Q: What does ωB97X-D3(BJ) give for the transition state of the gas-phase abstraction MoH2Cp2 + OH → MoHCp2 + H2O (reaction path with 2S+1 = 2)?
A: The imaginary frequency ν‡ (absolute value) is 145 1/cm, the net Hirshfeld charge on the first reactant moiety is 0.10 e and the integrated spin density on the atoms of reactant 1 is 0.07.

Q: What does ωB97X-D3(BJ) give for the transition state of the gas-phase oxidative addition RhCl(CO) + HI → RhHClI(CO) (singlet path)?
A: The imaginary frequency ν‡ (absolute value) is 634 1/cm and the net Hirshfeld charge on the first reactant moiety is -0.23 e.

Q: What does ωB97X-D3(BJ) give for the transition state for gas-phase ligand exchange between Rh(CH2CHCH2)3 and Si2H6 to give RhH(CH2CHCH2)2 and CH2CHCH2SiH2SiH3 (on the singlet surface)?
A: The imaginary frequency ν‡ (absolute value) is 188 1/cm, the length of the extra rhodium-silicon bond connecting the two reaction partners is 2.51 Å, the Mayer bond index of the additional Rh–Si bond joining the two reactants is 0.40 and the net Hirshfeld charge on the first reactant moiety is 0.16 e.

Task: estimate the ωB97X-D3(BJ) result for the transition state of the gas-phase reaction Mo(cyclo[CH2CHCHCHCHCHCH])(CO)2 + C6H5OH → MoH(cyclo[CH2CHCHCHCHCHCH])(OC6H5)(CO)2 (singlet path; second reactant: a molecular model of a phenolic hydroxyl; surface modeled: an oxidised carbon mask, or a resist).
Answer: imaginary frequency ν‡ (absolute value) 1128 1/cm, length of the extra carbon-hydrogen bond connecting the two reaction partners 1.78 Å, Mayer bond index of the additional C–H bond joining the two reactants 0.12 and net Hirshfeld charge on the first reactant moiety 0.23 e

Task: estimate the ωB97X-D3(BJ) result for the transition state of the gas-phase reaction SiCl3(CH2CH2CH3) + Si(OH)(OSiH3)3 → SiCl2(OH)(CH2CH2CH3) + SiCl(OSiH3)3 (singlet path; second reactant: a molecular model of a lone silanol; surface modeled: silica).
Answer: imaginary frequency ν‡ (absolute value) 30 1/cm and net Hirshfeld charge on the first reactant moiety 0.05 e

Task: estimate the ωB97X-D3(BJ) result for the TS of the addition channel leading to MoH(O)(OH)F2 in the gas-phase reaction of MoO2F2 with H2 (on the singlet surface).
Answer: imaginary frequency ν‡ (absolute value) 1666 1/cm, length of the extra molybdenum-hydrogen bond connecting the two reaction partners 1.87 Å, Mayer bond index of the additional Mo–H bond joining the two reactants 0.25 and net Hirshfeld charge on the first reactant moiety -0.06 e

Q: What does ωB97X-D3(BJ) give for the transition state of the gas-phase reaction HfCpCl3 + cyclo[OSiH2OSiH2OSiH2] → Hf(OSiH2OSiH2OSiH2(cyclo[CHCHCHCHCH]))Cl3 (singlet path; second reactant: a molecular model of a siloxane ring of three Si; surface modeled: silica)?
A: The imaginary frequency ν‡ (absolute value) is 123 1/cm, the length of the extra carbon-silicon bond connecting the two reaction partners is 2.44 Å, the Mayer bond index of the additional C–Si bond joining the two reactants is 0.24 and the net Hirshfeld charge on the first reactant moiety is 0.14 e.

Task: estimate the ωB97X-D3(BJ) result for the transition state of the gas-phase ligand exchange WOCl4 + SiH(CH3)3 → WH(O)Cl3 + SiCl(CH3)3 (singlet path).
Answer: imaginary frequency ν‡ (absolute value) 141 1/cm, length of the extra tungsten-silicon bond connecting the two reaction partners 3.22 Å, Mayer bond index of the additional W–Si bond joining the two reactants 0.15 and net Hirshfeld charge on the first reactant moiety -0.13 e

Task: estimate the ωB97X-D3(BJ) result for the TS for the abstraction Ga(CH3)3 + CH3 → Ga(CH2)(CH3)2 + CH4 in the gas phase (reaction path with 2S+1 = 2).
Answer: imaginary frequency ν‡ (absolute value) 1721 1/cm, net Hirshfeld charge on the first reactant moiety 0.00 e and integrated spin density on the atoms of reactant 1 0.47

Task: estimate the ωB97X-D3(BJ) result for the transition state of the gas-phase reaction Si(OCH3)3(CH2CH2CH3) + Si(CH3)(OSiH3)3 → Si(CH3)(OCH3)2(CH2CH2CH3) + Si(OCH3)(OSiH3)3 (singlet path; second reactant: a molecular model of a methyl; surface modeled: a low-k organosilicate).
Answer: imaginary frequency ν‡ (absolute value) 154 1/cm, additional inter-reactant Si–Si bond distance 2.80 Å, additional inter-reactant Si–Si bond order (Mayer) 0.18 and net Hirshfeld charge on the first reactant moiety 0.09 e

Task: estimate the ωB97X-D3(BJ) result for the transition state of the gas-phase reaction MoH2Cp2 + HOSiH2OSiH2OH → MoH(OSiH2OSiH2OH)Cp2 + H2 (singlet path; second reactant: a molecular model of a pair of neighbouring silanols; surface modeled: silica).
Answer: imaginary frequency ν‡ (absolute value) 571 1/cm, length of the extra molybdenum-hydrogen bond connecting the two reaction partners 2.41 Å, Mayer bond index of the additional Mo–H bond joining the two reactants 0.17 and net Hirshfeld charge on the first reactant moiety 0.63 e

Task: estimate the ωB97X-D3(BJ) result for the transition state of the gas-phase protolysis Cu(acac)2 + HI → Cu(acac)I + Hacac (doublet path; Hacac: acetylacetone (enol), acac: acetylacetonate).
Answer: imaginary frequency ν‡ (absolute value) 23 1/cm, net Hirshfeld charge on the first reactant moiety 0.37 e and integrated spin density on the atoms of reactant 1 1.00

Q: What does ωB97X-D3(BJ) give for the transition state of the gas-phase ligand exchange MoH2Cp2 + SiH2Cl2 → MoHCp2Cl + SiH3Cl (singlet path)?
A: The imaginary frequency ν‡ (absolute value) is 270 1/cm, the length of the extra molybdenum-silicon bond connecting the two reaction partners is 3.53 Å, the Mayer bond index of the additional Mo–Si bond joining the two reactants is 0.12 and the net Hirshfeld charge on the first reactant moiety is 0.54 e.

Task: estimate the ωB97X-D3(BJ) result for the transition state of the gas-phase ligand exchange Rh(cod)Cp + AlH3 → RhH(cod) + AlH2Cp (singlet path, step 1 of 2; cod: 1,5-cyclooctadiene).
Answer: imaginary frequency ν‡ (absolute value) 223 1/cm, length of the extra rhodium-aluminum bond connecting the two reaction partners 2.97 Å, Mayer bond index of the additional Rh–Al bond joining the two reactants 0.19 and net Hirshfeld charge on the first reactant moiety 0.28 e

Task: estimate the ωB97X-D3(BJ) result for the transition state of the gas-phase ligand exchange Ni(CH2CHCH2)Cp + SiH2Cl2 → NiHCp + SiHCl2CH2CHCH2 (triplet channel).
Answer: imaginary frequency ν‡ (absolute value) 34 1/cm, length of the extra nickel-silicon bond connecting the two reaction partners 2.48 Å, Mayer bond index of the additional Ni–Si bond joining the two reactants 0.36, net Hirshfeld charge on the first reactant moiety 0.27 e and integrated spin density on the atoms of reactant 1 1.88

Q: What does ωB97X-D3(BJ) give for the transition state of the gas-phase silylation Co(tmeda)Cl2 + SiH4 → Co(tmeda)(SiH3)Cl + HCl (quartet path; tmeda: tetramethylethylenediamine)?
A: The imaginary frequency ν‡ (absolute value) is 777 1/cm, the length of the extra cobalt-hydrogen bond connecting the two reaction partners is 1.83 Å, the Mayer bond index of the additional Co–H bond joining the two reactants is 0.18, the net Hirshfeld charge on the first reactant moiety is 0.07 e and the integrated spin density on the atoms of reactant 1 is 2.91.

Q: What does ωB97X-D3(BJ) give for the gas-phase TS connecting the reactants MoF6 and Si(CH3)(OSiH3)3 with the products Mo(CH3)F5 and SiF(OSiH3)3 (singlet path; second reactant: a molecular model of a methyl; surface modeled: a low-k organosilicate)?
A: The imaginary frequency ν‡ (absolute value) is 275 1/cm and the net Hirshfeld charge on the first reactant moiety is -0.02 e.

Task: estimate the ωB97X-D3(BJ) result for the transition state of the gas-phase ligand exchange Ru(dmpd)2 + Al(CH3)3 → Ru(dmpd)(CH3) + Al(dmpd)(CH3)2 (singlet path, step 1 of 2; dmpd: 2,4-dimethylpentadienyl).
Answer: imaginary frequency ν‡ (absolute value) 106 1/cm and net Hirshfeld charge on the first reactant moiety 0.35 e

Q: What does ωB97X-D3(BJ) give for the oxidative addition (OA) saddle point of the gas-phase reaction RhH(CO)3 + H2 → RhH3(CO)3 (singlet pathway, elementary step 1 of 2)?
A: The imaginary frequency ν‡ (absolute value) is 129 1/cm and the net Hirshfeld charge on the first reactant moiety is 0.00 e.

Q: What does ωB97X-D3(BJ) give for the transition state for conversion of Rh(CH2CHCH2)3 and HCl into Rh(CH2CHCH2)2Cl and CH3CHCH2 by homogeneous vapor-phase protonolysis (on the singlet surface)?
A: The imaginary frequency ν‡ (absolute value) is 1097 1/cm and the net Hirshfeld charge on the first reactant moiety is 0.37 e.

Task: estimate the ωB97X-D3(BJ) result for the transition state of the gas-phase abstraction Si(CH3)3(N(CH3)2) + H → Si(CH3)3(N(CH2)(CH3)) + H2 (reaction path with 2S+1 = 2).
Answer: imaginary frequency ν‡ (absolute value) 1120 1/cm, net Hirshfeld charge on the first reactant moiety 0.07 e and integrated spin density on the atoms of reactant 1 0.49

Task: estimate the ωB97X-V result for the transition state for conversion of WF6 and HCOOH into W(HCOO)F5 and HF by homogeneous vapor-phase protonolysis (on the singlet surface).
Answer: imaginary frequency ν‡ (absolute value) 102 1/cm and net Hirshfeld charge on the first reactant moiety -0.08 e

Task: estimate the ωB97X-D3(BJ) result for the transition state of the gas-phase oxidative addition WCp2 + H2O → WHCp2(OH) (on the singlet surface).
Answer: imaginary frequency ν‡ (absolute value) 1338 1/cm and net Hirshfeld charge on the first reactant moiety 0.08 e

Q: What does ωB97X-D3(BJ) give for the transition state of the gas-phase ligand exchange SiH3N(CH3)2 + SiH2Cl2 → SiH3Cl + SiH2ClN(CH3)2 (singlet path)?
A: The imaginary frequency ν‡ (absolute value) is 223 1/cm and the net Hirshfeld charge on the first reactant moiety is 0.15 e.

Task: estimate the ωB97X-D3(BJ) result for the transition state for conversion of Ga(C2H5)3 and HCOOH into Ga(C2H5)2(HCOO) and C2H6 by homogeneous vapor-phase protonolysis (on the singlet surface).
Answer: imaginary frequency ν‡ (absolute value) 1127 1/cm and net Hirshfeld charge on the first reactant moiety 0.02 e

Task: estimate the ωB97X-D3(BJ) result for the transition state of the gas-phase reaction Si(CH3)3(N(CH3)2) + SiH(OSiH3)3 → Si(CH3)3(Si(OSiH3)3) + HN(CH3)2 (singlet path; second reactant: a molecular model of a hydride; surface modeled: silica).
Answer: imaginary frequency ν‡ (absolute value) 117 1/cm and net Hirshfeld charge on the first reactant moiety 0.39 e

Q: What does ωB97X-D3(BJ) give for the transition state of the gas-phase oxidative addition Ru(acac)2(CO) + NH3 → RuH(acac)2(NH2)(CO) (singlet path; acac: acetylacetonate)?
A: The imaginary frequency ν‡ (absolute value) is 1004 1/cm and the net Hirshfeld charge on the first reactant moiety is -0.07 e.

Task: estimate the ωB97X-D3(BJ) result for the transition state for gas-phase ligand exchange between MoF6 and AlH(CH3)2 to give MoHF5 and Al(CH3)2F (singlet pathway, elementary step 1 of 2).
Answer: imaginary frequency ν‡ (absolute value) 167 1/cm and net Hirshfeld charge on the first reactant moiety 0.18 e

Task: estimate the ωB97X-D3(BJ) result for the transition state for gas-phase ligand exchange between MoO2Br2 and SiCl4 to give MoO2BrCl and SiBrCl3 (on the singlet surface).
Answer: imaginary frequency ν‡ (absolute value) 62 1/cm and net Hirshfeld charge on the first reactant moiety 0.07 e

Q: What does ωB97X-D3(BJ) give for the transition state for HN(CH3)2 + cyclo[OSiH2OSiH2OSiH2OSiH2] → CH3N(CH3)SiH2OSiH2OSiH2OSiH2OH in the gas phase (singlet path; second reactant: a molecular model of a siloxane ring of four Si; surface modeled: silica)?
A: The imaginary frequency ν‡ (absolute value) is 144 1/cm and the net Hirshfeld charge on the first reactant moiety is 0.37 e.

Task: estimate the ωB97X-D3(BJ) result for the gas-phase TS connecting the reactants HCl and Si(NH2)4 with the products NH3 and SiCl(NH2)3 (singlet path, step 2 of 2; second reactant: a molecular model of an amino group; surface modeled: silicon nitride).
Answer: imaginary frequency ν‡ (absolute value) 103 1/cm and net Hirshfeld charge on the first reactant moiety -0.30 e

Q: What does ωB97X-D3(BJ) give for the transition state of the gas-phase ligand exchange ZrCl4 + SiH3N(CH3)2 → Zr(N(CH3)2)Cl3 + SiH3Cl (on the singlet surface)?
A: The imaginary frequency ν‡ (absolute value) is 113 1/cm and the net Hirshfeld charge on the first reactant moiety is -0.05 e.